adsorbate-free Mo (110) facet, surface Mo atom (bonded to 10 Mo, and to Cl and Ge of the adsorbate; 0.1 Å above the adsorbate-free surface's top heavy atom; one of 3 alike) beside reacted GeCl4 (split into Ge (on Mo) and 4 × Cl (on Mo)), areal coverage of 0.89 per square nanometer by r2SCAN+rVV10 (remark: other products may be lower) -> min. Mo-Mo bond distance 2.65 angstrom, maximum Mo–Mo bond length 3.18 angstrom, length of the Mo-Cl bond to the adsorbed species 2.55 angstrom, length of the Mo-Ge bond to the adsorbed species 2.84 angstrom